Relaxed structures from a DFT study of interstitial O near the interface of amorphous HfO2 on amorphous InGaZn4O7

They can include metastable forms and reference structures, such as a clean host or a free molecule. Learned potentials proposed many of the starting structures, and made any amorphous part.

A periodic cell (Ga22Hf80In22O315Zn88), relaxed in HSE06:
527
Lattice="11 11 0 -11 11 0 0 0 26.5684" pbc="T T T"
O -6.671 8.616 0.088
O 4.349 8.621 0.095
O -3.74 12.608 0.165
O -0.06 7.066 0.536
O -0.049 18.114 0.545
O 2.928 6.463 0.623
O 2.934 17.457 0.618
In 1.569 2.498 0.792
O -4.3 8.91 0.946
O 6.732 8.932 0.93
O -1.258 9.423 0.896
In 1.582 13.49 0.858
O -1.3 20.489 0.891
Zn 0.136 21.799 1.027
Zn -3.674 7.048 1.104
Zn 0.139 10.791 1.069
Zn -3.674 18.08 1.113
O -4.857 5.513 1.325
Zn -5.446 12.872 1.257
O -4.843 16.509 1.343
O 1.306 4.441 1.412
Zn -8.22 8.331 1.411
Zn 2.839 8.358 1.426
Zn 5.904 12.776 1.408
O 1.298 15.454 1.447
O -9.179 9.947 1.505
O 1.862 9.969 1.486
O -5.82 10.983 1.494
O 5.181 10.964 1.496
In 7.952 10.479 1.562
In -2.995 10.265 1.771
Zn 4.407 6.04 1.94
O -0.077 1.592 1.994
O 0.023 12.595 2.029
Zn 4.397 17.016 1.962
Zn -7.7 11.018 2.148
Zn -0.808 7.853 2.19
Zn 3.347 11.035 2.164
Zn -0.834 18.905 2.181
O 7.858 12.411 2.257
O -8.303 12.866 2.424
Zn -5.56 9.083 2.547
Zn 5.504 9.148 2.545
O 2.738 12.861 2.473
O 5.466 14.18 2.622
Ga -1.66 2.34 2.73
O -2.072 4.104 2.674
Zn -4.05 4.347 2.696
O -5.461 14.057 2.71
O -2.097 15.006 2.685
Zn -4.054 15.326 2.683
O -2.578 7.201 2.774
O -2.553 18.171 2.777
O -6.879 7.776 2.854
O 4.198 7.782 2.86
Ga -1.495 13.326 2.853
O -2.508 11.813 2.97
Zn 1.483 5.155 3.159
Zn 1.495 16.117 3.208
O 3.478 5.376 3.576
O 0.139 6.514 3.646
O 7.078 9.927 3.571
O 3.483 16.39 3.61
Zn 1.015 1.83 3.685
O -4.11 9.78 3.664
In -7.225 14.203 3.733
O 0.13 17.458 3.665
Zn 1.12 12.761 3.765
In 3.802 14.203 3.76
O -0.816 9.159 3.923
O -0.743 20.132 3.925
O -7.038 10.548 3.989
O 4.088 10.474 3.979
In -1.931 5.668 4.123
In -1.929 16.64 4.128
O 1.743 3.513 4.39
Zn -2.823 8.578 4.448
Zn 8.216 8.61 4.399
Zn -5.262 11.201 4.436
Zn 5.834 11.2 4.43
O 1.801 14.515 4.443
O -1.021 1.856 4.477
Zn -1.332 11.04 4.456
O -3.88 4.844 4.623
Ga 3.604 7.008 4.606
O 2.196 8.348 4.596
O -0.798 12.967 4.611
O -3.883 15.845 4.609
Ga 3.585 18.003 4.632
O 2.171 19.329 4.615
Zn 10.132 10.918 4.713
Ga 0.395 8 4.752
Ga 0.39 18.909 4.783
O -9.713 11.301 5.087
O 1.476 11.317 5.102
O 5.053 13.039 5.066
O -6.009 13.065 5.085
Ga -8.277 10.008 5.171
Ga 2.817 10.009 5.168
Zn -4.614 14.338 5.49
Zn 6.406 14.332 5.502
O -2.721 7.131 5.686
O -5.941 7.383 5.669
O 5.061 7.369 5.677
O -2.702 18.155 5.663
O -0.924 4.943 5.849
Zn 1.075 4.672 5.871
Zn 1.092 15.643 5.916
O -0.917 15.949 5.878
Zn -1.407 3.04 6.077
Zn -4.482 6.116 6.068
O -2.166 10.445 6.093
O 8.927 10.417 6.133
Zn -4.464 17.128 6.055
O 2.418 6.073 6.2
Zn -1.367 14.05 6.166
O 2.421 17.082 6.254
O 6.034 10.818 6.413
O -5.022 10.861 6.42
Ga 1.192 1.335 6.644
O 0.095 7.938 6.562
Ga 1.218 12.316 6.629
O 0.09 18.912 6.59
Zn -5.645 8.97 6.744
O 7.803 13.405 6.746
Zn 5.345 8.928 6.823
Zn -6.339 12.327 6.817
Zn 4.699 12.277 6.799
O -3.213 13.429 6.751
O 0.492 2.989 6.908
O -7.706 9.499 6.887
O 3.33 9.483 6.902
O -5.617 15.505 6.884
O 5.388 15.514 6.893
Ga -3.345 11.527 6.965
Ga 7.703 11.491 6.965
O 0.547 13.983 6.971
In -1.514 6.56 7.319
Zn -0.828 9.597 7.255
In -1.523 17.549 7.328
O -8.155 12.124 7.426
O 2.886 12.121 7.448
Zn -0.802 20.555 7.38
Zn 3.741 5.326 7.463
Zn 2.041 7.69 7.513
Zn 3.731 16.294 7.503
Zn 1.996 18.66 7.558
O 0.13 0.291 7.724
O 0.13 11.282 7.7
O -3.332 5.511 8.013
O -3.35 16.528 8
O -4.661 8.339 8.353
O 6.301 8.326 8.426
In -4.406 14.683 8.434
In 6.614 14.658 8.43
Ga -8.332 10.462 8.482
Ga 2.699 10.458 8.496
O 5.283 13.025 8.518
O -5.763 13.056 8.538
Zn 0.653 3.896 8.701
O -0.305 5.584 8.735
O -1.631 8.423 8.681
Zn 0.676 14.887 8.745
O -0.295 16.57 8.735
O 3.515 6.882 8.761
O -3.319 11.278 8.767
O 7.716 11.252 8.772
O -1.605 19.392 8.764
O 1.465 20.095 8.85
O 2.612 4.162 8.917
O 1.507 9.08 8.861
O 2.645 15.16 8.909
O 3.498 17.902 8.854
Zn -7.686 13.373 9.235
Zn 3.339 13.352 9.2
Ga 0.266 11.921 9.43
Ga 0.266 0.932 9.451
Zn -6.362 8.362 9.466
In -4.239 6.462 9.608
O 4.214 10.249 9.644
O -6.803 10.259 9.608
Zn 5.766 11.527 9.635
Zn -5.264 11.558 9.636
In -4.245 17.501 9.604
Zn 4.58 8.313 9.666
O -0.291 2.605 9.81
In 7.717 9.35 9.839
In -3.317 9.358 9.787
O 2.058 11.784 9.841
O -0.301 13.587 9.816
O -8.938 11.783 9.853
O 5.372 15.911 10.033
O -5.631 15.946 10.06
In -0.119 8.935 10.177
In -0.062 19.954 10.302
In 3.316 5.563 10.421
O -0.877 10.876 10.365
O 10.139 10.904 10.412
Zn -2.744 12.358 10.447
Zn 8.289 12.361 10.445
O -3.641 14.13 10.411
O 7.397 14.133 10.415
Ga -0.712 5.926 10.467
In 3.326 16.519 10.454
Ga -0.703 16.936 10.46
O -4.932 7.987 10.849
O -2.554 6.118 10.886
O 6.233 8.05 10.932
O -2.548 17.127 10.862
O 4.086 13.117 11.04
O 0.479 7.181 11.059
O -4.104 10.993 11.102
O 6.947 11.014 11.12
O -6.938 13.122 11.072
O 0.548 18.134 11.056
Zn -5.439 14.384 11.371
Zn 5.588 14.361 11.357
O -2.082 8.877 11.454
In -7.663 10.995 11.55
In 3.345 11.028 11.547
O -2 19.887 11.508
Zn -2.547 4.273 11.643
O 3.735 7.335 11.582
Zn -2.561 15.281 11.609
O -0.525 4.572 11.718
O -0.564 15.563 11.704
Zn -0.231 2.632 11.768
Zn -0.229 13.63 11.769
O -9.395 9.82 11.946
O 1.602 9.927 11.988
O 2.421 4.727 12.146
Zn 2.014 8.061 12.089
O 2.315 15.622 12.074
O 3.721 17.919 12.077
Zn -1.532 10.608 12.224
Zn 2.059 18.964 12.163
Zn 9.448 10.636 12.275
O -1.911 12.591 12.29
O 9.102 12.618 12.324
Zn -8.258 13.717 12.403
Zn 2.759 13.698 12.408
Zn -2.679 7.401 12.536
Zn -2.73 18.405 12.506
Ga -5.818 7.955 12.562
Ga 5.169 8.032 12.581
O -6.279 9.736 12.578
O 4.76 9.836 12.632
O 1.035 1.853 12.967
Zn -4.625 10.785 12.951
Zn 6.431 10.831 12.973
O 1.026 12.883 12.991
Zn 0.596 5.485 13.079
Zn 0.578 16.447 13.057
O -5.86 15.002 13.204
O 5.164 15.035 13.166
O 6.518 7.034 13.408
O -4.438 7.055 13.418
O -7.256 11.922 13.476
O 3.717 12.015 13.465
O -2.826 15.094 13.53
O -2.798 4.126 13.566
Zn 3.499 16.139 13.615
O 1.461 7.167 13.712
Zn -9.938 10.858 13.701
Zn 1.048 10.904 13.709
Zn 3.482 4.977 13.813
O -4.462 12.611 13.808
O 6.569 12.653 13.815
Ga -2.737 13.266 13.847
O 1.385 18.126 13.768
O -1.424 6.682 13.87
O -0.798 9.979 13.883
Ga 8.298 13.297 13.894
Zn -4.508 16.102 13.944
O -1.482 17.669 13.857
O -0.788 20.982 13.928
Zn -4.495 5.114 13.968
Zn -0.224 8.137 14.308
O -3.836 9.61 14.316
O 7.198 9.598 14.301
Zn -0.276 19.104 14.334
O 2.922 3.145 14.417
O 2.967 14.255 14.418
O -0.058 4.295 14.63
O 4.504 8.164 14.629
Zn -6.914 10.254 14.617
Zn 4.073 10.314 14.587
O -0.069 15.274 14.621
O -6.472 8.216 14.734
Hf -6.196 13.21 14.709
Hf 4.819 13.28 14.677
O -8.807 9.727 14.892
O 2.204 9.767 14.918
Hf 1.082 2.665 14.996
Hf 1.153 13.721 14.988
O -1.725 12.516 15.181
O 9.351 12.579 15.218
Hf -1.718 5.278 15.333
Hf -1.748 16.247 15.291
Hf 2.587 7.734 15.391
Hf -2.245 10.329 15.398
Hf 8.768 10.301 15.434
O 3.112 16.779 15.437
Hf 2.576 18.725 15.405
O 3.043 5.76 15.518
Hf -4.485 7.87 15.536
Hf 6.529 7.853 15.507
O -3.733 5.922 15.61
O -10.037 11.829 15.603
O 0.965 11.89 15.616
O -3.756 16.891 15.588
O 4.772 11.72 16.006
O 5.113 14.805 16.045
O 0.648 7.924 16.117
O -2.522 8.358 16.132
O -6.219 11.683 16.051
O -5.965 14.77 16.061
O 0.642 18.948 16.147
O -2.525 19.336 16.125
O -2.813 3.792 16.236
O -2.846 14.754 16.2
O -0.719 9.992 16.628
O -3.436 11.432 16.621
O 7.55 11.48 16.55
O -0.755 20.973 16.726
O 1.796 3.292 16.804
O 1.835 14.331 16.821
Hf -9.692 10.244 16.877
Hf 1.327 10.284 16.865
O -5.625 6.574 17.024
O 5.391 6.588 17
O -5.122 9.099 17.049
O 5.853 9.124 16.965
O -1.188 6.029 17.118
Hf 3.378 15.66 17.118
O -1.227 16.997 17.057
Hf 3.34 4.623 17.196
O -8.085 8.769 17.168
O 2.917 8.75 17.168
Hf -2.267 13.089 17.207
Hf 8.727 13.102 17.233
Hf -4.413 4.74 17.369
Hf -4.418 15.718 17.352
Hf -0.873 8.031 17.465
Hf -0.857 18.961 17.513
Hf 5.837 11.085 17.648
Hf -5.153 11.063 17.705
O -0.767 14.493 18.027
O -0.767 3.517 18.066
O -9.09 11.674 18.095
O 1.938 11.703 18.09
Hf -6.536 7.937 18.187
Hf 4.489 7.933 18.169
O -0.873 1.037 18.31
O -0.884 12.019 18.319
O -3.764 13.837 18.318
O 7.225 13.885 18.327
O 2.949 17.24 18.328
O 2.992 6.242 18.396
Hf 0.882 2.288 18.507
Hf 0.891 13.301 18.509
O -6.113 15.28 18.51
O 4.866 15.282 18.497
O 0.408 9.333 18.623
O -3.329 16.806 18.711
O 0.456 20.258 18.667
O -3.319 5.862 18.751
O -2.211 8.66 18.941
O -2.227 19.657 18.931
O -6.302 9.892 19.003
O 4.724 9.892 18.95
O 7.455 11.296 19.012
O -3.566 11.242 19.095
Hf -1.448 16.097 19.149
O 2.314 3.813 19.173
Hf -1.432 5.128 19.18
O -5.895 12.491 19.25
O 5.069 12.504 19.197
O 2.279 14.806 19.22
O 0.15 17.658 19.172
O 0.247 6.783 19.3
Hf -1.684 10.617 19.596
Hf 9.302 10.616 19.576
O -5.401 7.405 19.833
O 5.607 7.433 19.845
Hf 1.812 5.664 20.111
Hf -6.818 14.247 20.099
Hf 4.148 14.242 20.074
Hf 1.781 16.68 20.058
Hf -3.358 7.641 20.247
Hf 7.646 7.685 20.288
Hf -3.812 12.991 20.325
Hf 7.167 13.008 20.308
O -2.381 3.655 20.376
Hf 1.054 8.788 20.398
O -2.365 14.603 20.376
O 0.583 2.019 20.502
Hf 4.345 10.985 20.544
O 0.606 12.983 20.509
Hf 1.115 19.903 20.469
O 2.387 10.304 20.609
Hf -6.627 10.998 20.606
O 2.69 18.573 20.642
O -0.087 4.661 20.746
O 2.679 7.536 20.733
O -8.594 10.403 20.658
O -0.09 15.65 20.734
O 8.938 12.146 20.841
O -2.04 6.39 20.935
O -2.053 12.118 20.889
O -2.066 17.374 20.918
O -0.16 10.332 21.048
O -0.173 21.396 21.036
O -5.104 14.436 21.103
O 5.858 14.432 21.096
O -7.663 12.718 21.172
O 3.31 12.672 21.165
O 3.514 15.983 21.187
O 3.479 4.894 21.26
O -2.683 9.505 21.305
O 8.319 9.53 21.28
O 6.135 11.536 21.425
O -4.859 11.546 21.535
Hf -1.035 2.76 21.554
Hf -0.994 13.741 21.564
Hf -6.331 7.367 21.672
Hf 4.671 7.408 21.7
O -6.251 9.422 21.885
O 4.724 9.457 21.87
Hf 1.566 11.733 21.854
Hf -9.432 11.846 21.882
O -0.077 18.965 22.02
O -4.287 7.914 22.135
O -0.063 7.951 22.052
O 6.708 7.979 22.155
O 1.357 5.864 22.347
O 1.359 16.915 22.301
Hf -0.825 16.885 22.442
Hf -0.828 5.902 22.48
O -5.327 5.88 22.682
O 5.699 5.912 22.67
Hf -4.316 9.956 22.654
Hf 6.614 10.033 22.68
O 7.807 13.549 22.668
O -3.189 13.561 22.729
O 1.572 3.04 22.847
Hf -1.101 9.888 22.891
O 1.675 14.196 22.927
Hf -1.09 20.896 22.87
O -0.203 1.107 23.002
O -9.532 9.708 22.976
O 1.506 9.722 23.02
O -0.18 12.138 22.959
Hf -4.529 15.098 22.972
Hf 6.481 15.069 22.962
Hf 2.882 15.636 23.116
O -0.779 3.937 23.212
Hf 2.777 4.495 23.154
O -0.739 14.95 23.185
O -2.775 5.504 23.438
O 3.568 7.416 23.39
Hf 1.532 7.678 23.438
O -2.751 16.513 23.434
O 3.529 18.316 23.352
Hf 1.49 18.68 23.441
O 8.272 10.911 23.541
O -2.743 10.893 23.582
O -6.461 14.453 23.591
O 4.566 14.474 23.613
O -8.464 11.867 23.724
O -2.188 8.285 23.794
O 2.379 11.955 23.773
O -2.175 19.307 23.801
Hf -3.915 7.086 24.116
Hf 7.102 7.109 24.111
O 5.694 11.629 24.231
Hf 0.343 2.497 24.526
O -0.07 6.729 24.455
O -4.917 8.945 24.483
O 6.083 8.935 24.48
O -5.267 11.722 24.534
Hf 0.492 13.477 24.511
O -0.073 17.743 24.46
Hf 7.681 12.499 24.636
Hf -3.256 12.591 24.63
O 2.419 5.69 24.786
O -0.28 9.712 24.794
Hf 4.037 12.866 24.84
O 2.409 16.685 24.818
O -0.256 20.717 24.792
Zn -1.978 4.198 24.918
Hf -6.977 12.876 24.865
O -3.925 14.644 24.949
Zn -1.911 15.189 24.877
Hf -9.189 10.433 24.965
Hf 1.804 10.424 25.008
O 7.104 14.583 24.956
O -1.471 13.152 25.093
O -1.562 2.115 25.183
O 2.117 19.43 25.246
O -5.426 6.151 25.28
O 5.586 6.19 25.274
O 2.064 8.399 25.28
O 2.223 2.979 25.408
Hf -7.144 7.144 25.439
Hf 3.864 7.166 25.452
O 2.363 13.932 25.557
Hf -1.163 19.111 25.65
O -0.152 4.173 25.725
Hf -1.151 8.092 25.652
O -0.059 15.147 25.701
O 3.637 11.024 25.764
O -2.821 6.996 25.914
O -7.403 11.054 25.855
O -2.813 18 25.916
O 0.81 0.906 26.021
O 0.808 11.892 26.044
Hf -5.506 10.152 26.111
Hf 5.531 10.175 26.061
Zn -5.173 15.465 26.241
O 7.258 11.361 26.296
Zn 5.845 15.395 26.266
Hf 1.066 5.62 26.36
O -3.511 11.204 26.449
O 5.049 13.604 26.387
O -6.327 13.898 26.446
Hf 1.064 16.624 26.395
